DFT results

According to DFT-LDA, wurtzite GaN co-doped with Li (12.5% of cation sites) and Ti (25% of cation sites) (zero stress, one Ga₃₀Ti₁₂Li₆N₄₈ special quasirandom structure (SQS)) (remark: not checked against measurements) has an a of 3.204 Å and a lattice constant c of 5.043 Å.